NaKRb₂Cs₈As₄ (Imm2) / r2SCAN (remark: doubtful: it includes the strain energy of another functional's geometry) / energy of mixing from Cs4RbKAs2 and Cs4RbNaAs2 in the P-6m2 structure -0.791 meV/atom